Simulation summary

CsCl-type ScZn (110), 4.7 Å slab / HSE06 / density of states within about 0.2 eV of the Fermi level 1.065 states/eV per atom